Simulation summary

low-density amorphous InGaZnO4 (5.53 g/cm³) with one O atom replaced by N, O site, original bond lengths 1.86 Å (Ga), 1.96 Å (Zn), 2.11 Å (In) by DD-PBE0 (remark: a learned potential made the glass; not checked against measurements, and a related check on crystals missed; a single hole may be bound too weakly; one site in one model) -> transition level ε(+/0) measured down from the CBM 1.43 eV, transition level ε(0/-) measured down from the CBM 1.25 eV, transition level ε(+/0) measured from the VBM 2.35 eV, transition level ε(0/-) measured from the VBM 2.53 eV